HSEsol gives a sheet of In2TeSe (P-3m1) (1 layer) (remark: doubtful) an electron affinity of 4.1 eV.